Simulation summary

non-crystalline Si3N4 with 4.3 surface NH2 and 4.3 surface NH per square nanometer, reaction N-H* + MoCp2H2 → N-MoH(C5H5)2* + H2 (MoCp2H2 = bis(cyclopentadienyl)dihydridomolybdenum), 1.16 nm² cell
functional: HSE06-D3(BJ)//r2SCAN+rVV10
remark: not checked against measurements; its edge-sharing tetrahedra may be unusually reactive; one patch of a glass that a learned potential made; the slab has a lower form
ΔE_rxn (separated reactants → adsorbed products): -0.02 eV
reaction energy from the separated reactants to the separated products: 0.12 eV
energy of the separated products relative to the separated reactants, with surface annealing: -0.06 eV
E_des of the gaseous product: 0.14 eV

amorphous In-Ga-Zn oxide (In:Ga:Zn = 4:2:3), Ga atom (bonded to 4 O at 1.81 to 1.90 Å), defect-free, quenched sample 6
functional: DFT (r2SCAN)
remark: such values missed their lab check; a learned potential made the glass; the sign means little, as η is near 1
C_Q(⁷¹Ga): -19.1 MHz
quadrupolar asymmetry parameter η_Q: 0.98

amorphous SiO2 with 4.1 OH per nm², C atom (bonded to 3 H and Al; C-Al 2.01 Å) of intact adsorbed AlMe3, coverage 0.69 per nm²
functional: PBEsol ΔSCF on r2SCAN+rVV10 geometries
remark: its lab check passed, but had no case like this; one small patch, and a learned potential made the glass; the surface is metastable, as it has a lower form; at best metastable, as a reacted form is lower
C 1s binding energy (referenced to the vacuum level of the adsorbate-free surface, calibrated to one measured line): 288.72 eV

ferroelectric t-BaTiO3(001) (P4mm) between (001)-oriented platinum plates with no voltage across them, 16 cation planes thick, ending in TiO2 below and BaO above, fcc Pt strained to fit the film, abrupt single-domain model, polarized toward the top interface, reached by spontaneous reversal from the opposite polarity
functional: RPBE on r2SCAN+rVV10 geometries
remark: not checked against measurements
electric field across the film thickness (negative when opposing the polarisation): 1.9 MV/cm

an isolated pair of neutral H and Ca atoms, lowest electronic state found, relative to the separate atoms
functional: scalar-relativistic MP2
remark: not checked against measurements
interaction energy at a separation of 0.6 Å: 43.19 eV
interaction energy at a separation of 0.7 Å: 27.33 eV
interaction energy at a separation of 0.9 Å: 12.23 eV
interaction energy at a separation of 1 Å: 8.268 eV
interaction energy at a separation of 1.1 Å: 5.423 eV
interaction energy at a separation of 1.2 Å: 3.316 eV

gas-phase reaction [Ge(NEt2)2]2 → 2 Ge(NEt2)2
functional: ωB97M-V//PBE0-D3(BJ)
remark: not checked against measurements
enthalpy of dissociation at 298 K: 74.7 kJ mol⁻¹
Gibbs free energy of reaction at 298 K and 1 bar: 6 kJ mol⁻¹
Gibbs free energy of reaction at 500 K and 1 bar: -40 kJ mol⁻¹
Gibbs free energy of reaction at 700 K and 1 bar: -85 kJ mol⁻¹

gaseous VBr3, name: vanadium tribromide
functional: ωB97M-V//ωB97X-D3(BJ)
remark: the singlet is spin-contaminated, so the true gap is probably about twice this
relative electronic energy of the singlet (triplet = 0): 0.41 eV

solid W(C4H6)(C5H5)(allyl) (C4H6 has SMILES C=CC=C), molecular crystal, space group P21/c, 4 formula units per primitive cell, hypothetical packing copied from the Mo analogue
functional: PBE0-D4//rev-vdW-DF2
remark: the same calculation in rev-vdW-DF2 missed its lab check on differences between like compounds
sublimation energy excluding zero-point and thermal contributions: 87.9 kJ mol⁻¹
enthalpy of sublimation at 298 K, estimated as the static sublimation energy minus 2RT: 82.9 kJ mol⁻¹
D4 vdW part of the vibrationless sublimation energy: 97.2 kJ mol⁻¹

clean Mo(110) surface, reaction AlEt3 → C6H14Al* + H* (by C-H scission; AlEt3 = triethylaluminium) at a full inhibitor layer of butanethiol (bound by BuSH → C4H9S* + ½ H2; 5.9 per nm²), less one molecule per cell,, 1.54 nm² cell, gas at 10 Pa
functional: transition-state theory on optB88-vdW//r2SCAN+rVV10
remark: not checked against measurements; an unconfirmed saddle; assumes that the H is carried off; the inhibitors move aside, over an unknown barrier; the top may be a constrained point on the way into the layer; with estimated vibrations
log10 of the site-normalized net reaction rate in s⁻¹ at 150 °C, with competing channels neglected: -18.4
log10 of the site-normalized net reaction rate in s⁻¹ at 250 °C, with competing channels neglected: -15.5
log10 of the site-normalized net reaction rate in s⁻¹ at 350 °C, with competing channels neglected: -13.4

the gas-phase dissociative electron attachment e⁻ + CuCp(OH2) → Cu(OH2)⁻ (as loosely held pieces) + Cp
functional: ωB97M-V//ωB97X-D3(BJ)
remark: not checked against measurements
reaction threshold energy from thermochemistry at 0 K: 1.70 eV

reaction Y(SiH3)Cl2(g) + e⁻ → YCl2(g) + SiH3⁻(g)
functional: B2GP-PLYP-D3(BJ)//ωB97X-D3(BJ)
remark: not checked against measurements
reaction threshold energy from thermochemistry at 0 K: 1.14 eV

InGaZnO4 in the amorphous phase, O atom (neighbours Ga at 1.83 Å (which has 4 O), Zn at 1.87 Å (4 O), Zn at 2.05 Å (5 O), Zn at 2.24 Å (5 O); 3.67 Å from the defect) at an O vacancy holding one H (charge -1; as H on metal; the missing O was bonded to 2 In and 1 Zn; nearest metals In at 2.0 Å, In at 2.1 Å, Zn at 2.4 Å, Ga at 2.8 Å and Ga at 2.9 Å)
functional: DFT (r2SCAN)
remark: not checked against measurements; a learned potential made the glass; metals trap two of the electrons, and in HSE06 such forms are almost never as stable as charge +1; without the cell's charged background, about 0.2 eV higher per unit of positive charge; with the core hole its sign may differ
initial-state oxygen 1s core-electron binding energy minus its mean value in the film without defects: -0.18 eV
change in the atom's initial-state O 1s binding energy on introducing the defect: 0.32 eV

an O vacancy in amorphous In-Ga-Zn oxide (In:Ga:Zn = 2:1:1)
functional: DD-PBE0
remark: a learned potential made the glass; may be too deep; leaves out levels buried in the valence band; some of its traps are shallow in r2SCAN, and may ionise in a larger cell
standard deviation over sites of the occupied Kohn-Sham defect level, charge 0: 0.37 eV

HCHO adsorbed on bare NiAl(110), coverage 1.08 per nm², intact
functional: rev-vdW-DF2
remark: the same calculation in r2SCAN+rVV10 missed its lab check
E_ad (negative values indicate attraction to the surface): -1.22 eV

cleavage of hydrogen from surface-bound NH2, with NH and H both staying adsorbed, on TaSi2(10-12) terminated by silicon
functional: RPBE//rev-vdW-DF2
remark: not checked against measurements; the surface itself rearranges
energy of reaction with all species adsorbed separately: -0.08 eV

otherwise clean Si(001)-2×1 under +3.0% in-plane strain, reaction GeH3* → GeH2* + H* (decomposition of an adsorbed fragment; the group's H moves to a surface Si atom that is two bonds from its site, and its Ge atom bonds to a surface Si atom that is bonded to its site) at the two atoms of one dimer (Si-GeH3 and Si-H), 2.51 nm² cell
functional: RPBE//r2SCAN+rVV10
remark: r2SCAN+rVV10 missed its lab check on barriers; a bare dimer is flat rather than buckled in some state; on this stretched face a flat dimer may be lower; the path was followed in a higher electronic state
barrier height: 0.69 eV
reverse activation energy: 0.53 eV

indium zinc oxide (amorphous, 1 In per 3 Zn), Zn atom (bonded to 4 O at 1.96 to 2.17 Å), defect-free, quenched sample 1
functional: r2SCAN with semicore states
remark: such values missed their lab check; a learned potential made the glass
⁶⁷Zn quadrupolar coupling constant C_Q: 47.1 MHz

magnesium oxide (MgO), point defect Li_Mg, in its lowest form at each charge
functional: hybrid DFT (HSE06)
remark: the supercell may bias an open shell's anisotropy; not checked against measurements
lowest principal elastic dipole moment at charge 0 (positive sign: defect expands the lattice): 0.1 eV
P_2 (q = 0), elastic dipole tensor eigenvalue with P_1 ≤ P_2 ≤ P_3 (positive for expansion): 0.1 eV
highest principal component of the elastic dipole tensor, P_max (charge state 0, positive for expansion of the host): 0.9 eV

F-transfer step from adsorbed BF2 to the Ir(111) surface, BF2* → BF* + F*
functional: RPBE//rev-vdW-DF2
remark: not checked against measurements
energy of reaction with all species adsorbed separately: 0.73 eV

amorphous In-Ga-Zn-O (In:Ga:Zn = 3:1:1), O atom (neighbours Ga at 1.88 Å (which has 4 O), In at 2.17 Å (6 O), In at 2.24 Å (6 O), In at 2.38 Å (5 O)), defect-free, quenched sample 1, 1 eV broadening, energy scale calibrated to ZnO's measured peak
functional: r2SCAN with half a core hole
remark: not checked against measurements; a learned potential made the glass
O K-edge XANES peak height (absolute cross section, peak 1 of 2): 1.37 Mb
O K-edge XAS peak cross-section (peak 2 of 2): 0.80 Mb

fluorinated anatase TiO2(001), with 4.7 terminal F per nm², etch step HCl(g) → Cl (on 1 Ti) + H (on 1 O) (HCl splitting its H-Cl bond, starting over Ti and O), 1.28 nm² cell
functional: RPBE//r2SCAN+rVV10
remark: not checked against measurements
activation energy from the adsorbed state: 0.23 eV
transition state energy with respect to the separated reactants: 0.63 eV
reverse activation energy: 0.39 eV
overall activation energy, taken as the largest climb from any state to a later one: 0.63 eV

gas-phase dissociative ionization e⁻ + GeH3(SiMe3) → GeH3 + SiMe3⁺ + 2 e⁻
functional: PBE0-D3(BJ)//ωB97X-D3(BJ)
remark: not checked against measurements
reaction threshold energy from thermochemistry at 0 K: 9.40 eV

B20 RhSi, r2SCAN structure
functional: LAK
ballistic-limit conductance per cross-sectional area, current crossing the (001) plane: 0.0942 ×10¹⁵ S/m²
ballistic-limit conductance per cross-sectional area, current crossing the (110) plane: 0.0968 ×10¹⁵ S/m²
ballistic-limit conductance per cross-sectional area, current crossing the (111) plane: 0.0983 ×10¹⁵ S/m²

adsorbate-free wurtzite ZnO(10-10), reaction Zn* + 2 Hacac(g) → Zn vacancy holding 2 H + Zn(acac)2(g) at a top Zn atom (originally bonded to 3 O), 1.34 nm² cell
functional: r2SCAN+rVV10
remark: this method missed its lab check on which materials etch
energy of the overall reaction per atom removed: -0.90 eV

freestanding HfO2 membrane with (110) faces and 3 cation layers, derived from the centrosymmetric Pbcn polymorph, indexed on a 4.9 × 5.7 × 5.2 Å cell, bare
functional: r2SCAN+rVV10
remark: not checked against measurements
longitudinal surface stress along the 5.20 Å edge of the surface cell (negative if compressive): -3.20 N/m
tension-positive surface stress at right angles to the cell's 5.20 Å side: -0.62 N/m
surface shear stress magnitude along the 5.20 Å cell vector: 0.02 N/m

F_O defect in a-In-Ga-Zn-O with a cation ratio of In:Ga:Zn = 2:3:1, at an O site originally bonded to Ga at 1.86 Å, Ga at 2.06 Å, In at 2.20 Å, In at 2.23 Å, Fermi level at the conduction band minimum, against ½F2 and ½O2
functional: hybrid DFT (HSE06)
remark: a learned potential made the glass; not checked against measurements; one site in one model; includes a lasting rearrangement of the glass
formation energy of the defect in the -1 charge state: 0.92 eV

ferroelectric LiTaO3 (space group R3c), point defect Mo_i
functional: r2SCAN with HSE06 band edges
remark: a lower state may be missing; an unsure finite-size correction; the guest may have taken a host atom's site
zero-phonon line (ZPL) for hole capture at q = +4: 2.73 eV
reorganization energy for hole capture by the q = +4 defect: 1.02 eV
average phonon energy for hole capture in charge state +4: 71 meV
lower bound on the electron–phonon coupling strength (Huang–Rhys S) for hole capture at defect charge +4: 14.4
ΔE_b (classical, nonradiative hole capture, q = +4): 0.72 eV
emission linewidth at 300 K for hole capture by the +4 charge state: 0.67 eV

sinoite (Si2ON2), point defect P_Si
functional: r2SCAN with HSE06 band edges
remark: this method missed its lab check
highest thermodynamically stable charge state: 1 e
minimum stable charge q_min: -1 e

gas-phase reaction ZnEt2 + H2O → ZnEt(OH) + C2H6
functional: CCSD(T)//PBE0-D3(BJ)
remark: not checked against measurements; the barrier from the reactants' complex may be much higher
enthalpy of activation at 298 K (one step, relative to separated reactants): 73.3 kJ mol⁻¹

wurtzite AlN with Sc on 33.3% of the cation sites, (0001) film at +3% biaxial strain, one quasi-random Al32Sc16N48 cell
functional: r2SCAN+rVV10
remark: not checked against measurements
a-axis lattice constant: 3.359 Å
c-axis lattice constant: 4.772 Å

clean Ru(0001) surface, reaction HfCl4 → HfCl3* + Cl* at a full inhibitor layer of butylamine (bound by BuNH2 → C4H10N* + ½ H2; 2.5 per nm²), 1.57 nm² cell
functional: r2SCAN+rVV10
remark: not checked against measurements; the inhibitors move aside, over an unknown barrier
E_TS relative to the separated reactants: -2.00 eV
ΔE_TS, inhibited minus uninhibited surface, each at its best site: 0.82 eV
ΔE_rxn (separated reactants → adsorbed products): -2.40 eV

Nb-Zn compound Nb6Zn7 (space group R-3m), r2SCAN structure
functional: hybrid DFT (HSE06)
ballistic-limit conductance per cross-sectional area, current crossing the (0001) plane: 0.260 ×10¹⁵ S/m²
ballistic-limit conductance per cross-sectional area, current crossing the (10-10) plane: 0.188 ×10¹⁵ S/m²
ballistic-limit conductance per cross-sectional area, current crossing the (11-20) plane: 0.186 ×10¹⁵ S/m²
ballistic-limit conductance per cross-sectional area, current crossing the (10-11) plane: 0.193 ×10¹⁵ S/m²